First-principles data

When a free-standing 0.84 nm thick (111) film of PtAl (P213) (12 atomic layers, unlike faces with the top one Pt-terminated and cut 0.87 Å above the next Al layer, 300 K, current along [1-21]) is calculated with RPBE on rescaled r2SCAN geometries (remark: not checked against measurements), the G_ball/W is 3.33 G₀/nm, the Sharvin conductance per unit area is 0.301 ×10¹⁵ S/m², the area-normalized ballistic conductance relative to bulk is 1.30 and the conductivity relative to bulk at the same constant relaxation time is 0.729.
We ran RPBE on rescaled PBEsol geometries on an isolated 2.26 nm thick (111) slab of Pt (platinum) (Fm3̄m) (thickness 10 ML, temperature 300 K, current direction [101̄]) (remark: not checked against measurements) and found that its G_ball/W is 52.7 G₀/nm, its Sharvin conductance per unit area is 1.77 ×10¹⁵ S/m², its area-normalized ballistic conductance relative to bulk is 0.882 and its conductivity relative to bulk at the same constant relaxation time is 0.704.
We ran DFT (r2SCAN) on the Σ11 (332)[1-10] symmetric tilt grain boundary in CsCl-type IrAl (remark: not checked against measurements) and found that its work of separation, W_sep is 3.49 J/m2.
When a Zn atom (bonded to 4 O; 3.80 Å from the defect) at an O vacancy holding one H (charge +1; as H on metal; the missing O was bonded to 4 In; nearest metals In at 2.1 Å, In at 2.2 Å, In at 2.8 Å, Zn at 3.2 Å and In at 3.2 Å) in amorphous In-Zn oxide (In:Zn = 1:1) is calculated with DFT (r2SCAN) (remark: not checked against measurements; a learned potential made the glass; includes a lasting rearrangement of the glass; without the cell's charged background, about 0.2 eV higher per unit of positive charge; with the core hole its sign may differ), the Zn 1s binding energy shift in the initial-state approximation, relative to the Zn mean in the pristine film is 0.01 eV and the Zn 1s binding energy shift in the initial-state approximation, relative to the same atom without the defect is -0.33 eV.